Simulation summary

## In2SbBr, sheet
HSE06 results
remark: doubtful
ionisation energy: 4.93 eV

## PtS2, sheet
PBEsol results
ionisation energy: 6.35 eV